1. ruthenium monosilicide (space group No. 19), aluminum-for-silicon substitution, doped at 1 in 16, biaxially strained by +1.5% in the (001) plane: GGA-PBEsol a-axis lattice constant 4.623 Å, lattice constant b 4.760 Å, lattice parameter c 4.760 Å, ⟨d_NN⟩ (dopant site, 13-fold coordination) 2.721 Å, volume change per atom 0.102 %
2. Cd3SSeTe (space group P3m1): GGA-PBE a-axis lattice constant 4.417 Å, lattice parameter c 10.85 Å
3. La2Pt2O7 (space group Fd-3m), Sc substituting for La, 1 in 8: GGA-PBEsol a-axis lattice constant 10.40 Å, ⟨d_NN⟩ (dopant site, 8-fold coordination) 2.322 Å, volume change per atom -2.264 %
4. ordered TiGe0.75Si1.25 (space group No. 5), antimony-for-germanium substitution (site 2 of 3), site fraction 1/9: r²SCAN a-axis lattice constant 4.903 Å, lattice constant b 8.427 Å, lattice parameter c 8.640 Å, ⟨d_NN⟩ (dopant site, 10-fold coordination) 2.786 Å, volume change per atom 1.464 %
5. yttrium niobate (space group No. 4): GGA-PBE a-axis lattice constant 5.243 Å, lattice constant b 5.222 Å, lattice parameter c 5.427 Å
6. Zr3Si2, thin (100)-oriented layer, film thickness ~11 Å: GGA-PBE a-axis lattice constant 3.696 Å, lattice constant b 7.111 Å, ⟨d_NN⟩ 2.635 Å, thickness d from the bottommost to the topmost atom 9.289 Å
7. rock-salt PbSe (space group Fm-3m), In substituting for Pb, 1 in 16: GGA-PBEsol a-axis lattice constant 6.092 Å, ⟨d_NN⟩ (dopant site, 6-fold coordination) 2.983 Å, volume change per atom -0.799 %
8. SrCuO2 (space group No. 63), phosphorus-for-oxygen substitution (3-fold site), 12.5% P-doped: GGA-PBE a-axis lattice constant 3.716 Å, lattice constant b 16.66 Å, lattice parameter c 3.993 Å, ⟨d_NN⟩ (dopant site, 3-fold coordination) 2.209 Å, volume change per atom 3.344 %
9. rock-salt magnesium oxide: r²SCAN a-axis lattice constant 4.195 Å, volumetric mass density 3.627 g/cm^3, ⟨d_NN⟩ 2.097 Å, smallest interatomic separation 2.097 Å [lab value: a = 4.2 Å (periclase, fully sintered), density 3.5 g/cm³ (pore-free)]
10. ScZnInO4 (space group No. 160), gallium-for-zinc substitution, site fraction 1/4: GGA-PBEsol a-axis lattice constant 3.399 Å, lattice parameter c 26.47 Å, ⟨d_NN⟩ (dopant site, 4-fold coordination) 1.915 Å, volume change per atom 0.848 %
11. ZnTe (space group P6222), Bi substituting for Te, 16.7% Bi: GGA-PBEsol a-axis lattice constant 4.236 Å, lattice parameter c 9.758 Å, ⟨d_NN⟩ (dopant site, 4-fold coordination) 2.750 Å, volume change per atom 1.029 %
12. Zn5S3Te2 (space group C2): GGA-PBEsol a-axis lattice constant 12.57 Å, lattice constant b 5.635 Å, lattice parameter c 8.899 Å
13. CoNi (space group No. 123): GGA-PBEsol a-axis lattice constant 2.445 Å, lattice parameter c 10.41 Å, volumetric mass density 9.411 g/cm^3, ⟨d_NN⟩ 2.445 Å, smallest interatomic separation 2.444 Å
14. HfZrCN (space group No. 160), lead-for-zirconium substitution, 25% Pb-doped: GGA-PBEsol a-axis lattice constant 3.292 Å, lattice parameter c 16.13 Å, ⟨d_NN⟩ (dopant site, 6-fold coordination) 2.463 Å, volume change per atom 4.748 %
15. Mg2CdO3 (space group No. 71), fluorine-for-oxygen substitution (site 1 of 2), 6.67% F-doped: GGA-PBE a-axis lattice constant 3.124 Å, lattice constant b 4.543 Å, lattice parameter c 9.585 Å, ⟨d_NN⟩ (dopant site, 6-fold coordination) 2.369 Å, volume change per atom 2.166 %
16. ordered BaHf0.5Zr0.5O3 (space group No. 225), cesium-for-barium substitution, site fraction 1/8: GGA-PBE a-axis lattice constant 8.454 Å, ⟨d_NN⟩ (dopant site, 12-fold coordination) 3.077 Å, volume change per atom 0.603 %
17. Si3C (space group No. 44): GGA-PBEsol a-axis lattice constant 3.355 Å, lattice constant b 11.53 Å, lattice parameter c 6.087 Å
18. Sc5In2N7 (space group No. 166): GGA-PBE a-axis lattice constant 3.241 Å, lattice parameter c 54.97 Å
19. Janus PtSSe (space group P3m1): PBE+D3(BJ) a-axis lattice constant 3.677 Å, lattice parameter c 4.702 Å, volumetric mass density 9.232 g/cm^3, ⟨d_NN⟩ 2.450 Å, mean layer spacing 4.702 Å
20. Y2Sc3In2N7 (space group No. 44), lead-for-indium substitution (site 1 of 2), site fraction 1/4: GGA-PBE a-axis lattice constant 3.344 Å, lattice constant b 4.726 Å, lattice parameter c 23.28 Å, ⟨d_NN⟩ (dopant site, 6-fold coordination) 2.495 Å, volume change per atom 1.973 %
21. yttrium oxytelluride (space group No. 139): GGA-PBEsol a-axis lattice constant 3.882 Å, lattice parameter c 12.29 Å, volumetric mass density 6.051 g/cm^3, ⟨d_NN⟩ 2.454 Å, smallest interatomic separation 2.219 Å
22. Ru2CuAl (space group No. 31): GGA-PBEsol a-axis lattice constant 4.327 Å, lattice constant b 4.554 Å, lattice parameter c 5.301 Å, volumetric mass density 9.303 g/cm^3, ⟨d_NN⟩ 2.585 Å, smallest interatomic separation 2.580 Å
23. Na2LiSbO4 (space group P-6m2), Zn substituting for Li, under -1% of biaxial strain in the (0001) plane (on the ordered crystal's own axes), 1 in 4: GGA-PBEsol a-axis lattice constant 3.566 Å, lattice parameter c 9.514 Å, ⟨d_NN⟩ (dopant site, 3-fold coordination) 1.970 Å, volume change per atom 2.143 %
24. ordered GaSe0.75S0.25 (space group No. 156), tin-for-gallium substitution (site 4 of 4), site fraction 1/16: PBE+D3(BJ) a-axis lattice constant 3.767 Å, lattice parameter c 15.79 Å, ⟨d_NN⟩ (dopant site, 4-fold coordination) 2.682 Å, volume change per atom 1.526 %
25. ordered In0.2Ga0.8P0.4As0.6 (space group No. 160), germanium-for-indium substitution, site fraction 1/4: GGA-PBE a-axis lattice constant 4.054 Å, lattice parameter c 49.74 Å, ⟨d_NN⟩ (dopant site, 4-fold coordination) 2.502 Å, volume change per atom -0.342 %
26. ordered Sn0.5Ge0.5S0.5Te0.5 (space group No. 8): GGA-PBEsol a-axis lattice constant 7.119 Å, lattice constant b 4.111 Å, lattice parameter c 7.251 Å, volumetric mass density 5.814 g/cm^3, ⟨d_NN⟩ 2.787 Å, S–neighbour distance averaged over the 6 closest atoms 2.827 Å
27. Ga5PAs4 (space group Cm), In substituting for Ga (site 3 of 5), 1 in 15: r²SCAN a-axis lattice constant 13.25 Å, lattice constant b 3.996 Å, lattice parameter c 9.791 Å, ⟨d_NN⟩ (dopant site, 4-fold coordination) 2.593 Å, volume change per atom 1.552 %
28. Ta3NbC3 (space group No. 160): GGA-PBEsol a-axis lattice constant 3.109 Å, lattice parameter c 30.49 Å
29. ZrTiSi4 (space group F222): GGA-PBEsol a-axis lattice constant 4.923 Å, lattice constant b 8.420 Å, lattice parameter c 8.727 Å, volumetric mass density 4.616 g/cm^3, ⟨d_NN⟩ 2.587 Å, smallest interatomic separation 2.571 Å
30. HfZr3N4 (space group R-3m), W substituting for Zr (site 2 of 2), 1 in 12: GGA-PBEsol a-axis lattice constant 3.195 Å, lattice parameter c 31.35 Å, ⟨d_NN⟩ (dopant site, 6-fold coordination) 2.234 Å, volume change per atom -1.176 %
31. InGa2P3 (space group No. 8), arsenic-for-phosphorus substitution (next to 3 Ga and 1 In), biaxially strained by -3.6% in the (11-20) plane ({110} in cubic notation), substituted fraction 1/12: GGA-PBE a-axis lattice constant 6.677 Å, lattice constant b 4.122 Å, lattice parameter c 9.479 Å, ⟨d_NN⟩ (dopant site, 4-fold coordination) 2.489 Å, volume change per atom 0.608 %
32. Na2CuTiS4 (space group No. 187), chlorine-for-sulfur substitution (next to 3 Ti), 25% Cl-doped: r²SCAN a-axis lattice constant 4.112 Å, lattice parameter c 11.58 Å, ⟨d_NN⟩ (dopant site, 3-fold coordination) 2.374 Å, volume change per atom 2.059 %